HSE06 run on an O vacancy with added H near the interface of amorphous Al2O3 on amorphous InGaZn4O7, 1.0 Å into the amorphous InGaZn4O7 from interface 1 (remark: one site in one model; the glass itself may hold the carrier; the passivant doesn't stay bonded at the defect; includes a wider rearrangement of the stack; its depth differs with its charge; this method missed its lab check) finished: transition level above valence band of amorphous InGaZn4O7 (+3/+1) = 2.26 eV
TASK run on interstitial O atom in the vicinity of the a-HfO2/a-InGaZn4O7 interface, a-HfO2 side, 4.3 Å from interface 1, nearest neighbors 2 Hf and 1 O (q = +2), 3 Hf (q = -2) (remark: one site in one model; a metastable level in HSE06; the glass itself may hold the carrier; not converged with the cell's size; the same calculation in HSE06 missed its lab check) finished: transition level above valence band of amorphous InGaZn4O7 (0/-1) = 1.51 eV, transition level above valence band of amorphous InGaZn4O7 (-1/-2) = 0.66 eV